At the hybrid DFT (HSE06) level, Ru-for-W substitution in a freestanding 2H-phase WSe2 monolayer (remark: a hybrid suits the metal reservoir poorly; not checked against measurements) shows a formation energy when neutral (from hcp Ru and bcc W) of 1.83 eV.

According to r2SCAN+rVV10, WS2 (2H, freestanding monolayer, 2% biaxial tension) with Cl in place of one S atom (remark: depends on the cell's size; a carrier spreads over the cell; not checked against measurements) has a formation energy when neutral (from Cl2 gas and α-S) of 1.39 eV.

According to r2SCAN+rVV10, SH on N's site in free-standing monolayer h-BN (remark: not checked against measurements) has a formation energy when neutral (from α-S, H2 gas and N2 gas) of 3.35 eV.

According to hybrid DFT (HSE06), yttrium adatom on a free-standing trigonal-prismatic (2H) MoS2 monolayer (remark: the same atoms are lower as another defect; not checked against measurements) has a formation energy when neutral (from hcp Y) of 1.90 eV.